DFT results

polar orthorhombic (Pca21) ZrO2 with Ti on 6.25% of the cation sites, (001) film at -2% biaxial strain, one quasi-random Zr30Ti2O64 cell by DFT (LDA) (remark: not checked against measurements) → calculated band gap (counting any defect levels) 3.08 eV
bare Ru(0001), tetrakis(dimethylamido)hafnium adsorbed on a full inhibitor layer of hexanethiol (bound by HexSH → C6H13S* + ½ H2; 5.7 per nm²), 1.57 nm² cell, gas at 10 Pa by transition-state theory on rev-vdW-DF2//r2SCAN+rVV10 (remark: not checked against measurements; with estimated vibrations) → log10 of the equilibrium fractional coverage by the intact molecule, ignoring reactions (250 °C) -12.1
interstitially incorporated O2 molecule in amorphous indium-zinc oxide (In:Zn molar ratio of 1:1), at a site beside a void where it rests at charge 0 as a triplet O2 molecule, with O bonded to Zn at 2.39 Å, and O bonded to Zn at 2.46 Å, Fermi level at the conduction band minimum, against O2 gas by HSE06 (relaxed in HSE06) (remark: a learned potential made the glass; not checked against measurements, and a related check on crystals missed; without dispersion; one site in one model; includes a lasting rearrangement of the glass) → formation energy (charge -2) 0.43 eV
an isolated pair of neutral Kr and Te atoms, lowest electronic state found, head-on collision, by centre-of-mass energy by scalar-relativistic r2SCAN (remark: not checked against measurements) → distance of closest approach (at 1000 eV) 0.689 Å, distance of closest approach (at 3000 eV) 0.4832 Å
Si0.5Ge0.5(100) (2×1) reconstruction with one F on each atom of the dimers, etch step (*Si)GeF3 + *Si-F → *Si + *Si + GeF4(g) (GeF4 leaving, with a neighbour's F; once the site has reacted with 2 F2), four-coordinate germanium site, initial bond distances 1.70, 1.74 and 1.75 Å to fluorine and 2.38 Å to silicon, 1.22 nm² cell by RPBE//r2SCAN+rVV10 (remark: r2SCAN+rVV10 missed its lab check on desorption; one random arrangement of the alloy; other bonds change too) → reaction energy (to the separated products) 0.99 eV, desorption energy of the gaseous product -0.31 eV
Si-Si bond-breaking attack of H2F3⁻(aq) on the Si(SiH3)2(OH)-SiH3 cluster model of silicon, 3 extra explicit H2O, [etchant] = 1 M, associative alternative to the lowest pathway found by LC-ωPBE-D3(BJ)/SMD//B3LYP-D4 (remark: this method missed its lab check) → Gibbs energy barrier at 25 °C (largest rise from the reactants or any minimum reached first) 110.7 kJ/mol
gaseous Pd(allyl)2, name: bis(allyl)palladium by ωB97X-D3(BJ) → shortest Pd-C distance (center to ligand) 2.132 Å, longest Pd-C distance (center to ligand) 2.164 Å, allyl-Pd-allyl angle 180 degrees
gaseous TiCl(OH)2⁻, triplet, anion of: chlorodihydroxotitanium by PBE0-D3(BJ)//ωB97X-D3(BJ) (remark: the singlet is spin-contaminated, so the true gap may differ much; a ground state's spin is unsure) → electronic energy of the singlet relative to the triplet 0.15 eV
cubic In2O3, Mn dopant on an In site, charge 0, spin 2, on the In site with 6 O at a mean 2.19 Å, about C2 symmetry, nucleus: O with 3 In at 2.10 to 2.18 Å and 1 Mn at 2.30 Å, 2.3 Å from the atom with the most spin, mean of 2 alike by r2SCAN on HSE06 geometries → quadrupole coupling eQVzz/h of ¹⁷O -1.55 MHz, net spin on the atom (in its Voronoi cell) 0.064 electrons
unsupported 12-cation-layer (101) slab cleaved from ferroelectric o-ZrO2 (Pca21), polar axis along c, clean surfaces, labeled by the as-cut polarization by r2SCAN+rVV10 (remark: not checked against measurements; the film left that phase as it relaxed, and what it became depends on the search) → mean bond length of O bound to 2 cations (at the polarization's negative face) 2.03 Å, mean Bader charge of O bound to 2 cations (at the polarization's negative face) -1.26 e, mean bond length of O bound to 3 cations (at the polarization's negative face) 2.12 Å, mean Bader charge of O bound to 3 cations (at the polarization's negative face) -1.32 e
α-cristobalite SiO2(101) with 4.9 single silanols per nm², band of the antisymmetric Si-Cl stretch of Cl bonded to Si (2 modes per cell) at the reacting site after the step O-H* + Si(nPr)Cl3 → O-SiCl3* + C3H8, 1.6 nm² cell by DFT-PBEsol (remark: the product may have lower forms) → mean length of the stretching bonds 2.031 Å
tricarbonyl(2,3-dimethylbutadiene)ruthenium adsorbed on amorphous Al2O3 with 7.2 OH per nm², coverage 0.90 per nm², intact by r2SCAN+rVV10 (remark: one small patch, and a learned potential made the glass; the surface is metastable, as it has a lower form) → net Bader charge on the adsorbate 0.01 e, vacuum level shift on adsorption -0.24 eV
one helium atom on suspended monolayer 1H-WS2 with a single top-side sulfur vacancy by transition-state theory on RPBE-D3(0) on r2SCAN+rVV10 geometries (remark: not checked against measurements; rough, by a factor of ten or more; no tunnelling) → log10 of the rate of crossing the barrier through the sheet in s⁻¹ (per opening, from the gas at 1 bar, 25 °C) -93.8, log10 of the rate of crossing the barrier through the sheet in s⁻¹ (per opening, from the gas at 1 bar, 400 °C) -37.9
gas-phase dissociative electron attachment e⁻ + InMe(OSiH3) → In(OSiH3)⁻ + CH3 by B2GP-PLYP-D3(BJ)//ωB97X-D3(BJ) (remark: not checked against measurements) → thermochemical threshold energy at 0 K 0.16 eV
gaseous FeS, name: iron monosulfide by B2GP-PLYP-D3(BJ)//ωB97X-D3(BJ) (remark: not checked against measurements) → vertical ionization energy 7.68 eV, vertical electron affinity 1.70 eV
TiN(111) covered by a complete O layer continuing the N sublattice, with H on one third of the O atoms, reaction O-H* + Zr(NMe2)4 → O-Zr(NMe2)3* + HNMe2 (Zr(NMe2)4 = tetrakis(dimethylamido)zirconium), simulation cell cross-section 0.93 nm² by RPBE//r2SCAN+rVV10 (remark: r2SCAN+rVV10 missed its lab check on barriers; from a constrained structure, not a true saddle) → transition-state energy (relative to the separated reactants) 0.37 eV
wurtzite GaN co-doped with Ca (8.33% of cation sites) and Si (8.33% of cation sites), (0001) film, in-plane biaxial strain -2%, a single quasi-random Ga40Ca4Si4N48 configuration by r2SCAN+rVV10 → mean Bader charge of Ga 1.66 e, mean Bader charge of Ca 1.43 e, mean Bader charge of Si 3.14 e, mean Bader charge of N -1.77 e
H interstitial near where Al2O3 meets the (0001) face of GaN, 5.1 Å into the GaN from interface 2, the N face, (000-1), of GaN against Al2O3, bonded to 1 N at charge +1, bonded to 3 Ga at charge -1, Fermi level at the VBM of GaN, against H2 molecules by DFT-r2SCAN (remark: one site in one model; not checked against measurements) → formation energy (charge +1) -0.31 eV, formation energy (charge 0) 2.91 eV, formation energy (charge -1) 4.32 eV
P63mc 4H-SiC with 1.56% substitution of Si by P (7.6×10²⁰ cm⁻³), periodically repeated neutral dopants, k site coordinated by 4 C, r2SCAN lattice constants of the pristine host, site symmetry 3m, no SOC by HSE06 on r2SCAN geometries (remark: not checked against measurements; another form is close in energy, and other methods may prefer it) → shift on doping of the lowest level into which the conduction band edge splits -0.088 eV, spectral weight of the lowest level into which the conduction band edge splits 33 %, shift on doping of the second-lowest level into which the conduction band edge splits -0.039 eV, spectral weight of the second-lowest level into which the conduction band edge splits 64 %
all-amorphous HfO2-on-InGaZn4O7 stack, Ga atom (bonded to 3 O at 1.88 to 1.94 Å and 1 N at 1.90 Å; bonded to the added N; at the interface) at an O vacancy with 2 N in place of 2 O beside it (charge 0; 1.1 Å into the amorphous InGaZn4O7 from the interface) in a stack by r2SCAN ΔSCF on HSE06 geometries (remark: atoms' shifts narrowly missed their lab check; one small model of the interface; includes a wider rearrangement of the stack) → core-level Ga 2p binding-energy shift (relative to the mean line inside the amorphous InGaZn4O7 without the defect) -0.60 eV
CoSi2 (space group Fm-3m, no. 225), fluorite structure by DFT-r2SCAN → Bader charge of Si (on the site beside 4 Co and 6 Si) 0.61 e, Bader charge of Co (on the site beside 8 Si) -1.21 e
tungstenite (WS2) (space group P6_3/mmc, no. 194), B interstitial by r2SCAN+rVV10 with HSE06 band edges (remark: a lower state may be missing; a charge may not be stable; such peaks were too low in GaN) → emission peak if radiative (electron capture at charge 0) 0.95 eV
GaAl7N8 (space group Cm), interstitial Co, an ordered alloy by DFT-HSE06 → distance from the Co atom to its nearest neighbour, N (charge +3) 2.00 Å, distance from the Co atom to its nearest neighbour, N (charge +2) 2.01 Å, distance from the Co atom to its nearest neighbour, N (charge +1) 2.08 Å, distance from the Co atom to its nearest neighbour, N (charge 0) 1.86 Å, distance from the Co atom to its nearest neighbour, N (charge -1) 1.90 Å
tetragonal (P42/nmc) HfO2 co-doped with 3.12 at.% In and 3.12 at.% Ta (cation basis), zero external stress, random alloy modelled by one Hf30InTaO64 SQS by r2SCAN+rVV10 → effective coordination number of O 3.2, mean bond length of O 2.128 Å